HSE06 run on MgO (magnesium monoxide) in Fm3̄m, cubic, Mg monovacancy adjacent to Na replacing Mg, ground-state configuration in each charge state (remark: the supercell may bias an open shell's anisotropy; not checked against measurements) finished: (dE_f/dε_∥)_min over orientations, (001) biaxial strain, tension positive, q = 0 = -126 meV/%, upper bound over defect orientations of the formation energy change per unit tensile biaxial strain in the (001) plane, defect charge 0 = -93 meV/%, dE_f/dε for uniaxial stress ∥ [110] (ε > 0 in tension, q = 0, min. over orientations) = -60 meV/%, maximum ∂E_form/∂ε over orientations, uniaxial tension along [110] with lateral relaxation, charge state 0 = -29 meV/%
DD-r2SCAN run on beta-gallium sesquioxide, Mg replacing Ga, ground-state configuration in each charge state (remark: the supercell may bias an open shell's anisotropy; not checked against measurements) finished: rate of change of the formation energy with equibiaxial tensile strain in (001), charge +1, Fermi level at the top of the valence band = -127 meV/%, formation energy change per unit tensile strain under [100] uniaxial stress, q = +1, EF at the valence band maximum = -44 meV/%
DD-r2SCAN run on InGaZnO₄ (indium gallium zinc oxide) in P2/m, monoclinic, In monovacancy adjacent to W replacing In, ordered cations, ground-state configuration in each charge state (remark: the supercell may bias an open shell's anisotropy; not checked against measurements) finished: rate of change of the formation energy with equibiaxial tensile strain in (001), charge -1, Fermi level at the top of the valence band = 99 meV/%, formation energy change per unit tensile strain under [100] uniaxial stress, q = -1, EF at the valence band maximum = 24 meV/%
DD-r2SCAN run on HfO2 in Pca21, Ta on Hf's site, in its lowest form at each charge (remark: the supercell may bias an open shell's anisotropy; not checked against measurements) finished: rate of change of the formation energy with equibiaxial tensile strain in (001), charge -1, Fermi level at the top of the valence band = -26 meV/%, formation energy change per unit tensile strain under [100] uniaxial stress, q = -1, EF at the valence band maximum = 23 meV/%